PET-OMAD-S (machine-learned potential) gives MgSrRb2Sb2 in P-4m2, tetragonal an energy of formation of -0.6 eV per atom.
DFT (PBEsol) gives BaCu2Te2 in I4/mmm an energy of formation of -0.7 eV per atom.
r2SCAN meta-GGA gives ZnPb3SeTe3 in Pm, monoclinic an energy of formation of -0.5 eV per atom.
r2SCAN meta-GGA predicts that MoLaN3 in Cmcm, orthorhombic has an energy of formation of -1.1 eV per atom.
SevenNet-0 (machine-learned potential) predicts that Sr2Al3Ge in P-6m2 has an energy of formation of -0.4 eV per atom.
DFT-LDA gives NaLi2N9 in C2/m (remark: doubtful: it includes the strain energy of another functional's geometry) an energy of formation of -0.4 eV per atom.
SevenNet-l3i5 (machine-learned potential) predicts that In4Sb3Se in Pmm2, orthorhombic has an energy of formation of -0.1 eV per atom.
DFT-LDA gives Ga2InSc2N5 in I4mm, tetragonal (remark: doubtful: it includes the strain energy of another functional's geometry) an energy of formation of -1.0 eV per atom.
r2SCAN+rVV10 predicts that InLiS2 in R-3m, rhombohedral has an energy of formation of -1.2 eV per atom.
HSE06 hybrid DFT gives VW2Si6 in C222, orthorhombic (remark: doubtful: it includes the strain energy of another functional's geometry) an energy of formation of -0.4 eV per atom.
r2SCAN meta-GGA predicts that Na3LaAc2Te6 in C2/m has an energy of formation of -1.7 eV per atom.
rev-vdW-DF2 gives Pb4SnS4Se in R-3m an energy of formation of -0.7 eV per atom.
HSE06 hybrid DFT predicts that Mg2NiAl3 in P63/mmc (remark: doubtful: it includes the strain energy of another functional's geometry) has an energy of formation of -0.3 eV per atom.
r2SCAN meta-GGA predicts that Au2TiSc in Pmma, orthorhombic (remark: doubtful: it includes the strain energy of another functional's geometry) has an energy of formation of -0.6 eV per atom.
MACE-MPA-0 (machine-learned potential) predicts that Hf4Ir4Bi3Sb in P-43m has an energy of formation of -0.7 eV per atom.
AM05 gives InSc2N in P63/mmc, hexagonal (remark: doubtful: it includes the strain energy of another functional's geometry) an energy of formation of -1.2 eV per atom.